PbCdSn$_{2}$Se$_{4}$ in I4/mmm, no. 139 by SCAN (remark: doubtful: it includes the strain energy of another functional's geometry) → formation enthalpy -0.47 eV/atom